ZnInGa in #12, (001) slab, 17.9 Å film / hybrid DFT (HSE06) / D(E) averaged from about 0.2 eV below to about 0.2 eV above EF: 0.342 states/eV per atom
MnPd2Ga in #139, (100) slab, 4.0 Å film / hybrid DFT (HSE06) / D(E) averaged from about 0.2 eV below to about 0.2 eV above EF: 0.388 states/eV per atom / spin polarization P close to the Fermi level: 6.79 % / largest local spin magnetic moment μ_spin: 4.566 Bohr magnetons
Ni4CuAl3 in #123, (110) slab, 4.1 Å film / DFT (r2SCAN) (remark: doubtful) / D(E) averaged from about 0.2 eV below to about 0.2 eV above EF: 0.575 states/eV per atom
FeCo2Pt, (100) film, about 7 Å thick, with Ru for the outermost Fe / hybrid DFT (HSE06) / D(E) averaged from about 0.2 eV below to about 0.2 eV above EF: 0.313 states/eV per atom / spin polarization P close to the Fermi level: -34.30 % / largest local spin magnetic moment μ_spin: 3.416 Bohr magnetons
TaPt in #123, (101) slab, 4.6 Å film / MGGAC (remark: doubtful) / D(E) averaged from about 0.2 eV below to about 0.2 eV above EF: 0.929 states/eV per atom
TiTaW4 in #65, (100) slab, 8.9 Å film / DFT (LDA) (remark: doubtful) / D(E) averaged from about 0.2 eV below to about 0.2 eV above EF: 0.833 states/eV per atom
CaPdAgZn in #160 / DFT (LDA) / D(E) averaged from about 0.2 eV below to about 0.2 eV above EF: 0.381 states/eV per atom / average Fermi velocity: 8.202 10⁵ m/s
SrTl3, (111) film, about 8 Å thick, with Ba for the outermost Sr / PBEsol+SOC (remark: doubtful: the k-mesh, or the interpolation on it, may be too coarse) / D(E) averaged from about 0.2 eV below to about 0.2 eV above EF: 0.693 states/eV per atom